| Crystal | Space group | Case | Functional | Remark | Result |
|---|---|---|---|---|---|
| polar Pca2₁ phase of ZrO2 with 6.25 cat.% Ga and compensating vacancies on 1.56% of O sites | - | 0 GPa, Zr30Ga2O63 quasirandom supercell, single configuration | r2SCAN+rVV10 | - | direction-averaged clamped-strain static permittivity 28.3; ε_a at fixed strain (static, long axis) 21.2; static dielectric constant along b at fixed strain 27.8; polar-axis (c) static dielectric constant, strain-clamped 35.9 |
| polar Pca2₁ phase of Hf0.5Zr0.5O2 with 6.25 cat.% Al and compensating vacancies on 1.56% of O sites | - | (001)-oriented film at +2% biaxial strain, single Hf15Zr15Al2O63 special quasirandom structure | r2SCAN+rVV10 | - | effective number of nearest neighbors of Al 4.8; average bond length l_av of Al 1.894 Å; effective number of nearest neighbors of Hf 6.4; average bond length l_av of Hf 2.130 Å; effective number of nearest neighbors of Zr 6.3; average bond length l_av of Zr 2.142 Å |
| amorphous multicomponent oxide with In, Ga and Zn cations in a mole ratio of 2:3:1 | - | Ga atom (bonded to 4 O; 3.56 Å from the defect) at interstitial H (charge -1; as H on metal; nearest metals Zn at 1.6 Å, Ga at 2.6 Å, Ga at 2.7 Å, Ga at 3.1 Å and Ga at 3.1 Å) | r2SCAN | not checked against measurements; a learned potential made the glass; usually not the lowest form at this charge; without the cell's charged background, about 0.2 eV higher per unit of positive charge; with the core hole its sign may differ | initial-state Ga 1s core-level binding energy shift relative to the Ga average in the defect-free film 0.11 eV; initial-state chemical shift of the Ga 1s XPS binding energy from the same atom's defect-free value -0.07 eV |
| 8-formula-unit SrTiO3 perovskite supercell with 5 Ca substituted for Sr | - | single quasirandom atomic arrangement, relaxed to σ_ij = 0 | HSE06 on r2SCAN+rVV10 geometries | not checked against measurements; the perovskite cell's tilts and polarity may come from its cation order | ΔE vs. 0.375 SrTiO3 (perovskite) + 0.625 CaTiO3 (perovskite) 59.0 meV per formula unit |
| CHCHCHCHC/Ru(10-11) | - | - | rev-vdW-DF2 | - | d(C_ads–Ru_surf), shortest 2.04 Å; r_max(C–C), adsorbate-internal bonds 1.46 Å; longest C-H bond length in the adsorbate 1.14 Å |
| tetragonal P42/nmc ZrO2 with Ga substituting 6.25% of the cation sites and F substituting 3.12% of the anion sites | - | 0 GPa, Zr30Ga2O62F2 quasirandom supercell, single configuration | r2SCAN | the same calculation in r2SCAN+rVV10 missed its lab check | energy referenced to the polar Pca21 structure 7.4 meV per formula unit |
| pristine (100) surface of TiN | - | bis(ethylcyclopentadienyl)ruthenium adsorbed on a full inhibitor layer of hexanethiol (bound by HexSH → C6H13S* + ½ H2; 5.6 per nm²), less one molecule per cell,, 1.78 nm² of surface per supercell | r2SCAN+rVV10 | not checked against measurements | molecular ΔE_ads (negative for binding) -0.71 eV |
| Ge(100)-(2×1), with one H on each dimer atom | - | reaction Ge-H* + BCl3 → Ge-BCl2* + HCl (ligand exchange on a hydrogen-ended surface), 1.28 nm² cell | RPBE//r2SCAN+rVV10 | not checked against measurements | adsorption energy of the reactant before it reacts (negative values mean binding) 0.49 eV; reaction energy with both reactants and products at infinite separation 0.74 eV; reaction energy from separated reactants to adsorbed products, before desorption 0.90 eV; energy of desorption of the gaseous product -0.15 eV |
| a-Al2O3 with OH coverage of 7.2 nm⁻² | - | surface Al atom (bonded to 5 O, and to N of the adsorbate; 1.9 Å below the adsorbate-free surface's top heavy atom) beside intact adsorbed imidazole, θ = 0.90 nm⁻² | r2SCAN ΔSCF on r2SCAN+rVV10 geometries | one small patch, and a learned potential made the glass; the surface is metastable, as it has a lower form | Al 2p3/2 BE shift from the substrate signal 0.46 eV; ΔBE_initial(Al 2p3/2) vs. substrate peak 0.39 eV; final-state (screening) contribution to the Al 2p3/2 binding energy shift from the substrate line 0.07 eV |
| HfCu2P2 | #164 | crystal structure from r2SCAN | HSE06 | - | average Fermi velocity 7.03 ×10⁵ m/s |
| amorphous InGaZnO4 (cooled at 270 K/ps) | - | O atom (neighbours Ga at 1.91 Å (which has 4 O), Zn at 1.97 Å (4 O), Zn at 2.05 Å (5 O), In at 2.63 Å (6 O); 1.75 Å from the defect) at an O vacancy (charge +2; the missing O was bonded to 1 In, 1 Ga and 1 Zn; nearest metals Ga at 1.7 Å, Zn at 2.4 Å, In at 2.9 Å, Zn at 3.1 Å and In at 3.6 Å) | r2SCAN with a full core hole | such values missed their lab check; a learned potential made the glass; the structure isn't a minimum in HSE06 | defect-induced shift of the same atom's O K-edge onset -0.61 eV; E_centroid(with defect) − E_centroid(without defect) for the same atom's O K-edge absorption -0.48 eV |
| GaMe3 adsorbed on α-cristobalite SiO2(101) with 2.4 OSiMe3 and 2.4 OH per nm² | - | coverage 0.61 per nm², intact | RPBE-D3//r2SCAN+rVV10 | not checked against measurements; distant slab atoms move, so it may depend on the cell's size; one of several forms of this termination | ΔE_ads (negative means binding) -0.39 eV |